DFT results

clean ruthenium (0001) surface, reaction Hf(NO3)4 → HfN4O12* (with its ring open) at a full inhibitor layer of acetic acid (bound by AcOH → C2H3O2* + ½ H2; 7.6 per nm²), less one molecule per cell,, 1.57 nm² cell / r2SCAN+rVV10 / Bader charge of the reacting Ru atom at the transition state: 0.25 e / Bader charge of the reacting O atom at the transition state: -0.83 e / Bader charge of the reacting N atom at the transition state: 0.37 e